SZr3 (space group P42/n, no. 86), (101)-oriented surface / r2SCAN / work function φ: 3.32 eV